DFT results

Task: estimate the transition-state theory on r²SCAN+rVV10 result for the reaction Hf-O-H* + SiH3(NiPr2) → Hf-O-SiH3* + HNiPr2 (next cycle's ligand exchange; following O-H* + HfCl4 → O-HfCl3* + HCl and then O-HfCl3* + H2O → O-HfCl2(OH)* + HCl and then O-HfCl2(OH)* + H2O → O-HfCl(OH)2* + HCl and then O-HfCl(OH)2* + H2O → O-Hf(OH)3* + HCl; the grafted Hf is bonded to one O and one OH of the surface) on α-cristobalite SiO2(101) with 4.9 single Si-OH groups per nm² (1.63 nm² cell) (remark: this method missed its lab check on barriers).
Answer: log10 k (s⁻¹) for barrier crossing from the adsorbed state, 100 °C 8.4, log10 k (s⁻¹) for barrier crossing from the adsorbed state, 200 °C 9.2, log10 k (s⁻¹) for barrier crossing from the adsorbed state, 300 °C 9.6 and log10 k (s⁻¹) for barrier crossing from the adsorbed state, 400 °C 10.0

Task: estimate the RPBE//rev-vdW-DF2 result for *Mo((CH3)3CN)2 → *Mo((CH3)3CN) + *(CH3)3CN over Mo(321).
Answer: barrier height from the adsorbed reactant to the transition state 0.55 eV

Q: What does B3LYP-D4/C-PCM with no outer waters give for [MoO(NH3)(OH)3(H2O)] dissolved in water (distorted octahedral, doublet)?
A: The internuclear distance between the most positively charged H and the O bonded to it is 0.970 angstrom, the zero point energy EZP is 275.0 kJ mol⁻¹ and the coordination number of Mo is 6.

Q: What does PBEsol give for diffusion of interstitial arsenic in beta-gallium oxide (No. 12) (path: the lowest for long-range travel along one line, charge +3) (remark: a rival form or path lies close; not checked against measurements)?
A: The activation volume for migration (positive when the barrier increases with pressure) is -7.2 Å³, the strain derivative of the migration barrier for biaxial strain in the (001) plane (tensile positive) is 327 meV/% and the strain sensitivity of the diffusion (migration) barrier, ∂Em/∂ε, uniaxial stress along [100], tension positive is 92 meV/%.

Q: What does rev-vdW-DF2 give for CH3CHCHC adsorbed on Rh(211)?
A: The Bader net charge Q_ads is -0.34 e, the adsorption-induced work function change at a coverage of one adsorbate per 1.07 nm² is -0.52 eV and the harmonic ν_max of the adsorbate is 3023 cm^-1.

Q: What does r2SCAN give for a Zn atom (bonded to 4 O; 2.78 Å from the defect) at interstitial H (charge +1; as a hydroxyl; nearest metals Ga at 2.4 Å, Zn at 2.7 Å, Zn at 2.8 Å, Zn at 2.9 Å and Ga at 3.0 Å) in amorphous oxide with a metal composition of In:Ga:Zn = 3:1:1 (remark: such values missed their lab check; a learned potential made the glass)?
A: The ⁶⁷Zn NMR quadrupolar coupling parameter C_Q is -22.1 MHz and the electric field gradient asymmetry parameter is 0.76.

Task: estimate the HSE06 (partly with r²SCAN force constants) + T-matrix and Boltzmann transport result for W on C's site in C (Fd-3m) (charge +1, 1 unpaired electron, no free-carrier scattering, 1e20 defects/cm³) (remark: the same calculation in r2SCAN missed its lab check on dopants that give free carriers; leaves out scattering by the defect's spin or reorientation; rough, as its electronic state depends on the k-points; the force constants are rough).
Answer: κL reduction at 300 K 87 % and added lattice thermal resistivity Δ(1/κL) at 300 K 2.5 m K/kW

Task: estimate the r²SCAN + SOC + Boltzmann transport with a constant mean free path result for La5Cu4P4O4Cl2 (No. 139) (r2SCAN structure) (remark: not checked against measurements).
Answer: transverse orbital magnetoresistance Δρ/ρ at Bλ = 100 T nm (averaged over three axes) 2.0 %, transverse orbital magnetoresistance Δρ/ρ at Bλ = 1000 T nm (averaged over three axes) 91 %, orbital LMR at B × MFP = 100 T nm (mean of three axes) 0.053 % and orbital LMR at B × MFP = 1000 T nm (mean of three axes) 0.28 %

Q: What does transition-state theory on rev-vdW-DF2//r²SCAN+rVV10 give for MoO2Cl2 adsorbed on a full inhibitor layer of (dimethylamino)trimethylsilane (bound by SiMe3(NMe2) + H* → SiC3H9* + C2H7N; 2.7 per nm²), less one molecule per cell, on Mo native oxide, modeled as a-MoO3 with 4.1 OH/nm² (1.46 nm² cell, gas at 10 Pa) (remark: not checked against measurements; one patch of a glass that a learned potential made; with estimated vibrations)?
A: The log10(θ) at adsorption-desorption equilibrium for the intact molecule, 400 °C, reactions ignored is -8.6.

Task: estimate the ωB97M-V//r²SCAN+rVV10 result for the reaction Hf(NMe2)4 → HfC8H24N4(H2)* (in which the surface's O-H bond parts, with what it took from the surface in brackets; Hf(NMe2)4 = tetrakis(dimethylamido)hafnium) on amorphous Ta2O5 with 4.7 OH per nm² (1.27 nm² cell) (remark: not checked against measurements; one patch of a glass that a learned potential made; the slab has a lower form).
Answer: energy of the adsorbed products relative to the separated reactants -3.23 eV

Q: What does transition-state theory on rev-vdW-DF2//r²SCAN+rVV10 give for the reaction Mo(MeCp)(CO)2(NO) → O* + C8H7MoNO2* (Mo(MeCp)(CO)2(NO) = dicarbonyl(methylcyclopentadienyl)(nitrosyl)molybdenum) at a full inhibitor layer of butanethiol (bound by BuSH → C4H9S* + ½ H2; 5.6 per nm²), less one molecule per cell, on pristine TiN(100) (1.78 nm² cell, gas at 10 Pa) (remark: not checked against measurements; an unconfirmed saddle; the reference layer relaxed to a lower form; with estimated vibrations)?
A: The Arrhenius activation energy Ea with the adsorbed state as initial state, T = 250 °C is 2.20 eV, the log10 k_fwd (k_fwd in s⁻¹, adsorbed reactant) at 250 °C is -10.7, the log10 of the backward rate constant (s⁻¹) at 250 °C is 1.1 and the base-10 logarithm of the per-site forward rate in s⁻¹ at 250 °C, assuming no reverse reaction is -20.9.

Task: estimate the PBEsol + Boltzmann transport with a constant mean free path result for Ta5N6 (P63/mcm) (r2SCAN structure) (remark: the same calculation in r2SCAN missed its lab check; a component's sign depends on the scattering that is assumed).
Answer: ordinary Hall effect (OHE) coefficient in a weak a-axis magnetic field at 295 K (negative for electrons) -7.83 ×10⁻¹⁰ m³/C, 295 K low-field ordinary Hall coefficient (B along c, electrons negative, holes positive) -0.178 ×10⁻¹⁰ m³/C and directional mean of the ordinary Hall coefficient for ωcτ ≪ 1 at 295 K (RH < 0 for electrons) -5.28 ×10⁻¹⁰ m³/C

Q: What does ωB97M-V//PBE0-D3(BJ) give for the gas-phase reaction Hf(NCO)4 → Hf(NCO)3 + NCO (remark: not checked against measurements)?
A: The bond dissociation enthalpy (BDE) at 298 K is 525.4 kJ mol⁻¹, the Gibbs free energy of reaction at 298 K and 1 bar is 471 kJ mol⁻¹, the Gibbs free energy of reaction at 500 K and 1 bar is 432 kJ mol⁻¹ and the Gibbs free energy of reaction at 700 K and 1 bar is 394 kJ mol⁻¹.

Q: What does r²SCAN+rVV10 give for a Cl atom (bonded to 3 Cu of the surface; one of 3 alike) of reacted SnCl4 (split into Cl2Sn (on Cu) and 2 × Cl (on Cu)) on bare Cu(111) surface (coverage 1.14 per nm²) (remark: other products may be lower)?
A: The shortest Cl(adsorbate)–Cu(surface) bond length is 2.37 angstrom, the d_max(Cl–Cu_surf) is 2.41 angstrom and the height above the topmost non-hydrogen atom of the adsorbate-free surface is 1.9 angstrom.

Q: What does harmonic transition-state theory on rev-vdW-DF2 give for SiClCH2CHCH2* dissociation into CH2CHCH2* and SiCl* on the Co/Si-terminated CoSi(100) surface (remark: this method missed its lab check on barriers)?
A: The log10 k_fwd (s⁻¹) at 200 °C is 3.1, the log10 k_fwd (s⁻¹) at 300 °C is 4.9, the log10 k_fwd (s⁻¹) at 400 °C is 6.1 and the lg(k_rev/s⁻¹) at 300 °C, site-normalised, unit coverages is 6.9.

Task: estimate the r²SCAN+rVV10 result for a vacuum-separated ZrO2 (111) slab containing 4 cation planes and constructed from the non-centrosymmetric orthorhombic structure (space group Pca2_1) (polar axis c, with 1 × (F⁻ added on the positive face and O replaced by F on the negative face) per 46 Å² cell) (remark: not checked against measurements).
Answer: normalised mid-film polar displacement δ/δ_bulk along the bulk displacement direction 103 %, size of the in-plane polar shift between the cation and anion sublattices in the middle of the film 0.232 angstrom and relative cation–anion displacement at the centre of the film (positive for cations shifted towards the positive surface) 0.187 angstrom